First-principles data

## CoSi2 (cobalt disilicide) (Fm-3m, #225), Sb substituting for Co (SbCo), chemical-potential range limited by precipitation of the pure elements or by vacancies forming spontaneously, without other compounds as competing phases
r2SCAN results
remark: not checked against measurements
heat of solution of bulk antimony at the Co-rich limit: 3.92 eV
heat of solution of bulk antimony at the Si-rich limit: 2.69 eV

## the reaction NH3* → NH2* + H* on Mo(110) precovered with 3.6 PF3 per nm², 1.12 nm² cell
rev-vdW-DF2 results
remark: not checked against measurements
ΔE of reaction with adsorbates at infinite separation: -0.63 eV

## protonolysis reaction ScHCl2(g) + H2(g) → ScH2Cl(g) + HCl(g)
ωB97M-V//ωB97X-D3(BJ) results
remark: this method missed its lab check on transition metals' reaction enthalpies
heat of reaction ΔH at 298 K: 210.5 kJ/mol
ΔG_rxn (100 °C, 1 bar): 202.3 kJ/mol
ΔG_rxn (200 °C, 1 bar): 200.1 kJ/mol
ΔG_rxn (300 °C, 1 bar): 197.9 kJ/mol
ΔG_rxn (400 °C, 1 bar): 195.8 kJ/mol

## BN (boron nitride) (F-43m, #216), N on the B site (NB), charge +1, spin 1/2, about C3v symmetry, nucleus: B with 4 N at 1.51 to 1.57 Å, 1.51 Å from the atom with the most spin, mean of 3 alike
PBEsol on HSE06 geometries results
a_iso(¹¹B): -12.2 MHz
b(¹¹B) (A∥ = a + 2b): 2.37 MHz
Voronoi spin population of the atom: 0.001 electrons

## a-Ga2O3, O atom (bonded to 3 Ga at 1.81 to 1.89 Å), pristine, quenched model 6
HSE06 on r2SCAN geometries results
remark: such values missed their lab check; a learned potential made the glass
¹⁷O NMR quadrupolar coupling parameter C_Q: 5.93 MHz

## amorphous Ga-Zn oxide (Ga:Zn = 1:1), O atom (bonded to 2 Ga and 1 Zn; 3.78 Å from the defect) at interstitial H (charge +1; as a hydroxyl; nearest metals Zn at 2.3 Å, Zn at 2.4 Å, Zn at 2.4 Å, Zn at 2.6 Å and Ga at 3.6 Å)
LAK on r2SCAN geometries results
remark: such values missed their lab check; a learned potential made the glass
¹⁷O NMR quadrupolar coupling parameter C_Q: -5.31 MHz

## bare GaAs(001)-β2(2×4), reaction PH2C(CH3)3(g) → PHC(CH3)3* + H* (dissociative adsorption) at the two atoms of one dimer (bare As and bare As), one of the top dimers, in-plane cell area 2.55 nm²
r2SCAN+rVV10 results
remark: the adsorbed state is at another site
ZPE shift of the forward reaction barrier, from the adsorbed state: -0.05 eV
zero-point energy correction to the adsorption energy before reaction: 0.02 eV

## amorphous oxide with a metal composition of In:Ga:Zn = 3:1:1, Zn atom (with a share of the trapped electrons; neighbours O at 2.07, 2.18, 2.26 and 2.38 Å; nearest metal In at 2.68 Å; 5.28 Å from the defect) at interstitial H (charge -1; as a hydroxyl; nearest metals In at 2.3 Å, Zn at 2.3 Å, Zn at 2.6 Å, In at 2.7 Å and In at 2.8 Å)
r2SCAN ΔSCF results
remark: not checked against measurements; a learned potential made the glass; it may ionize in a larger cell; metals trap two of the electrons, and in HSE06 such forms are almost never as stable as charge +1; without the cell's charged background, about 0.2 eV higher per unit of positive charge
Zn 2p core-level shift (CLS) from the mean Zn binding energy in the pristine film: 0.09 eV